Formula; Symmetry; Case; Theory; Result
BeS; P4_2/mnm, no. 136; +1% [001] uniaxial strain; r2SCAN; mean transverse strain -0.257 %
TiNa2TeO6; Fm-3m, no. 225; -; HSE06; energy of formation -1.99 eV per atom